{"compound": "sulfur on the oxygen site near the a-HfO2/1L-MoS2 interface", "system": "1.4 Å deep in the a-HfO2 layer measured from interface 2, bonded to 3 Hf", "method": "r²SCAN+rVV10", "remark": "one site in one model; one charge is only metastable; the glass itself may hold the carrier; includes a wider rearrangement of the stack; not converged with the cell's size; an unsure charge correction; its depth differs with its charge; the same calculation in HSE06 missed its lab check", "(+6/+4) charge transition level above the VBM of monolayer MoS2 [eV]": -0.21, "(+5/+4) charge transition level above the VBM of monolayer MoS2 [eV]": -0.56}
{"compound": "amorphous indium gallium oxide with an atomic In:Ga ratio of 1:1", "system": "Ga atom (with a share of the trapped electrons; neighbours O at 1.90, 1.90, 2.02 and 2.18 Å; nearest metal In at 2.65 Å; 1.71 Å from the defect) at an O vacancy with one H 3.3 Å away (charge -1; as H on metal; the missing O was bonded to 1 In and 2 Ga; the metals nearest to the vacant site are In at 1.5 Å, Ga at 1.7 Å, Ga at 2.7 Å, Ga at 3.5 Å and In at 3.7 Å)", "method": "HSE06 ΔSCF on r²SCAN geometries", "remark": "not checked against measurements; a learned potential made the glass; metals trap two of the electrons, and in HSE06 such forms are almost never as stable as charge +1; without the cell's charged background, about 0.2 eV higher per unit of positive charge", "XPS chemical shift ΔEb of the Ga 2p level relative to its mean in the defect-free film [eV]": -0.35}
{"compound": "RuAl (ruthenium aluminide)", "space_group": "Pm-3m, cubic", "system": "interstitial-interstitial C–O complex, CsCl prototype, 108-site cell, d = 3.66 Å, non-overlapping host neighbour shells, C neighbours: 2 Al + 4 Ru, O neighbours: 2 Al + 2 Ru", "method": "RPBE on rescaled r²SCAN geometries", "remark": "not checked against measurements", "binding energy of the complex (positive if association is favoured) [eV]": -0.101}
{"compound": "C-type yttria", "system": "Si replacing Y adjacent to Ca replacing Y, lowest-energy configuration for each charge state", "method": "DD-r²SCAN", "remark": "not checked against measurements", "relaxation volume at charge +1, Fermi level at the top of the valence band [Å3]": -8.9, "relaxation volume for q = +1, EF at the CBM [Å3]": -4.2}
{"compound": "gas-phase addition Nb((CH3)3CN)(N(CH3)2)3 + HI → Nb((CH3)3CNH)(N(CH3)2)3I", "method": "r²SCAN-D4//ωB97X-D3(BJ)", "remark": "not checked against measurements", "molar reaction enthalpy ΔrH at T = 298 K [kJ mol⁻¹]": -130.6}
{"compound": "reaction SiH2I2* → SiH2I* + I* on Si-terminated PtSi(011) (axes b < a < c) precovered with 17.7 Pt per nm²", "system": "in-plane cell area 1.58 nm²", "method": "rev-vdW-DF2", "remark": "the saddle is mainly another motion than the bond's breaking; further bonds break past the saddle", "breaking Si-I bond distance at the TS [Å]": 2.52, "imaginary frequency of the transition state (magnitude, rigid slab) [cm-1]": 47, "q_ads(TS), net Bader charge [e]": 0.39, "ZPE correction to the forward barrier [eV]": 0.00}
{"compound": "isolated Co adatom on 2 ML of pseudomorphic Rh on Ru(0001)", "method": "RPBE", "remark": "the same calculation in r2SCAN+rVV10 missed its lab check on metal adatoms; the added element's arrangement is assumed", "adatom binding energy relative to the free atom (negative = bound) [eV]": -3.410}
{"compound": "reaction Ni(dmap)2* → Ni(dmap)* + dmap* on Ni/Si-terminated NiSi(111) precovered with 2.6 N(CH3)2 per nm²", "system": "1.54 nm² cell, dmap: 1-dimethylamino-2-propoxide", "method": "rev-vdW-DF2", "remark": "this method missed its lab check on clean surfaces' barriers; the layer rearranges into a higher form than its reference, and a lower one may exist; the clean surface was searched harder than the layer", "coverage-induced shift of the transition-state energy from its clean-surface value, both relative to the gas phase [eV]": 2.06}